First-principles data

Formula & Symmetry & Case & Method & Result \\
\hline
SrScSb & I4/mmm & face: (0 0 1) & r²SCAN+rVV10 & weighted surface energy γ̄ (Wulff shape) 0.69 J/m²; percentage area of the main crystallographic form in the equilibrium habit 47 %; flatness of the Wulff construction 1.65; elongation of the Wulff shape 1; formation energy E_f of 5 nm NPs -0.815 eV per atom; area fraction of {001} facets in the Wulff shape 39 % \\
Sr3Ca2Ti2O7(O2)2 & C2/m & - & DFT (r2SCAN) & weighted surface energy γ̄ (Wulff shape) 0.69 J/m²; percentage area of the main crystallographic form in the equilibrium habit 48 %; flatness of the Wulff construction 1.69; elongation of the Wulff shape 1.06; Wadell sphericity of the Wulff polyhedron 0.80; formation energy E_f of 5 nm NPs -2.842 eV per atom \\
T2-MgAl2C2 & - & face: (0 0 1) & DFT (r2SCAN) & weighted surface energy γ̄ (Wulff shape) 1.58 J/m²; percentage area of the main crystallographic form in the equilibrium habit 64 %; flatness of the Wulff construction 1.24; elongation of the Wulff shape 1; Wadell sphericity of the Wulff polyhedron 0.87; formation energy E_f of 5 nm NPs -0.034 eV per atom \\
Chevrel-phase LaMo6Se8 & - & - & DFT (r2SCAN) & weighted surface energy γ̄ (Wulff shape) 0.51 J/m²; percentage area of the main crystallographic form in the equilibrium habit 40 %; flatness of the Wulff construction 1; elongation of the Wulff shape 1.2; Wadell sphericity of the Wulff polyhedron 0.93; formation energy E_f of 5 nm NPs -0.807 eV per atom \\
Ba2YNbO6 & Fm-3m & - & DFT (r2SCAN) & weighted surface energy γ̄ (Wulff shape) 1.20 J/m²; flatness of the Wulff construction 1; elongation of the Wulff shape 1; Wadell sphericity of the Wulff polyhedron 0.92; formation energy E_f of 5 nm NPs -3.247 eV per atom \\
UNpO6 & Fmmm, no. 69 & - & DFT (r2SCAN) & weighted surface energy γ̄ (Wulff shape) 0.46 J/m²; percentage area of the main crystallographic form in the equilibrium habit 33 %; flatness of the Wulff construction 1.01; elongation of the Wulff shape 1; Wadell sphericity of the Wulff polyhedron 0.81; formation energy E_f of 5 nm NPs -3.028 eV per atom \\
BaTiN2 & P4/nmm, no. 129 & - & DFT (r2SCAN) & weighted surface energy γ̄ (Wulff shape) 0.75 J/m²; percentage area of the main crystallographic form in the equilibrium habit 57 %; flatness of the Wulff construction 2.54; elongation of the Wulff shape 1; Wadell sphericity of the Wulff polyhedron 0.77; formation energy E_f of 5 nm NPs -1.410 eV per atom \\
YPt2TlP2 & P-3m1, no. 164 & face: (0 0 1) & DFT (r2SCAN) & weighted surface energy γ̄ (Wulff shape) 0.50 J/m²; percentage area of the main crystallographic form in the equilibrium habit 58 %; flatness of the Wulff construction 2.98; elongation of the Wulff shape 1; Wadell sphericity of the Wulff polyhedron 0.75; formation energy E_f of 5 nm NPs -0.775 eV per atom \\
Ti2CH & P3m1 & face: (0 0 1) & DFT (r2SCAN) & weighted surface energy γ̄ (Wulff shape) 1.81 J/m²; percentage area of the main crystallographic form in the equilibrium habit 68 %; flatness of the Wulff construction 1.37; elongation of the Wulff shape 1; Wadell sphericity of the Wulff polyhedron 0.84; formation energy E_f of 5 nm NPs -0.629 eV per atom \\
TmScS3 & R-3, no. 148 & - & DFT (r2SCAN) & weighted surface energy γ̄ (Wulff shape) 0.52 J/m²; percentage area of the main crystallographic form in the equilibrium habit 51 %; flatness of the Wulff construction 2.05; elongation of the Wulff shape 1; Wadell sphericity of the Wulff polyhedron 0.80; formation energy E_f of 5 nm NPs -2.160 eV per atom \\
InSnO3F & P4_2/m, no. 84 & - & DFT (r2SCAN) & weighted surface energy γ̄ (Wulff shape) 0.46 J/m²; percentage area of the main crystallographic form in the equilibrium habit 79 %; flatness of the Wulff construction 1; elongation of the Wulff shape 2.65; Wadell sphericity of the Wulff polyhedron 0.77; formation energy E_f of 5 nm NPs -1.829 eV per atom \\
CaSO4 & I-42m, no. 121 & - & DFT (r2SCAN) & weighted surface energy γ̄ (Wulff shape) 0.38 J/m²; percentage area of the main crystallographic form in the equilibrium habit 73 %; flatness of the Wulff construction 1; elongation of the Wulff shape 1.32; Wadell sphericity of the Wulff polyhedron 0.80; formation energy E_f of 5 nm NPs -2.327 eV per atom \\
Ba3Nb8O13 & I4/mmm, no. 139 & - & r²SCAN+rVV10 & weighted surface energy γ̄ (Wulff shape) 1.23 J/m²; percentage area of the main crystallographic form in the equilibrium habit 50 %; flatness of the Wulff construction 2.07; elongation of the Wulff shape 1; formation energy E_f of 5 nm NPs -2.582 eV per atom \\
cubic perovskite BaZrO3 & - & - & DFT (r2SCAN) & weighted surface energy γ̄ (Wulff shape) 1.29 J/m²; percentage area of the main crystallographic form in the equilibrium habit 51 %; flatness of the Wulff construction 1; elongation of the Wulff shape 1; Wadell sphericity of the Wulff polyhedron 0.94; formation energy E_f of 5 nm NPs -3.444 eV per atom \\
CaRhF5 & C2/c & - & DFT (r2SCAN) & weighted surface energy γ̄ (Wulff shape) 0.65 J/m²; flatness of the Wulff construction 1.29; elongation of the Wulff shape 1.26; formation energy E_f of 5 nm NPs -2.732 eV per atom \\
Sr2Sm8S9F10 & I-4m2, no. 119 & - & DFT (r2SCAN) & weighted surface energy γ̄ (Wulff shape) 0.49 J/m²; percentage area of the main crystallographic form in the equilibrium habit 57 %; flatness of the Wulff construction 2.8; elongation of the Wulff shape 1; Wadell sphericity of the Wulff polyhedron 0.76; formation energy E_f of 5 nm NPs -3.257 eV per atom \\
Zr2CoNi & Fm-3m, no. 225 & - & DFT (r2SCAN) & weighted surface energy γ̄ (Wulff shape) 1.78 J/m²; flatness of the Wulff construction 1; elongation of the Wulff shape 1; Wadell sphericity of the Wulff polyhedron 0.94; formation energy E_f of 5 nm NPs -0.067 eV per atom \\
LuSF & P4/nmm, no. 129 & - & DFT (r2SCAN) & weighted surface energy γ̄ (Wulff shape) 0.67 J/m²; percentage area of the main crystallographic form in the equilibrium habit 61 %; flatness of the Wulff construction 1.41; elongation of the Wulff shape 1; Wadell sphericity of the Wulff polyhedron 0.89; formation energy E_f of 5 nm NPs -3.134 eV per atom \\